Calculated properties

[r²SCAN+rVV10] CsNa2SbSe4 (I-42m, No. 121), (101) facet: surface energy = 0.33 J/m²
[r²SCAN] palmierite-type barium orthovanadate, (11-20) facet: surface energy = 0.69 J/m²
[r²SCAN] Ge3N4 (germanium nitride) (Cmcm, No. 63), (112) facet (remark: perhaps lowered by a distortion): surface energy = 0.22 J/m²
[r²SCAN] CTi6 (R-3, No. 148), (10-11) facet: surface energy = 2.04 J/m²
[r²SCAN] BiO6TcV (P1, No. 1), (01-1) facet (remark: may be polar): surface energy = 0.77 J/m²
[r²SCAN] Co2Ni4P6Sr3 (Immm, No. 71), (012) facet: surface energy = 0.96 J/m²
[r²SCAN] rhombohedral nickel(II) sulfide, (10-11) facet: surface energy = 0.71 J/m²
[r²SCAN+rVV10] TlCu2AsS4 (I-42m), (301) surface (remark: may be polar): surface energy = 0.35 J/m²
[r²SCAN] CrMn3TiZr (P63mc, No. 186), (10-10) facet: surface energy = 1.90 J/m²
[r²SCAN] BiPO4 (bismuth phosphate) (P31m, No. 157), (10-10) facet: surface energy = 0.12 J/m²
[r²SCAN] Mo2N3 (Cmc21), (021) surface: surface energy = 0.96 J/m²
[r²SCAN] O9YZr4 (P1, No. 1), (10-1) facet (remark: may be polar): surface energy = 0.86 J/m²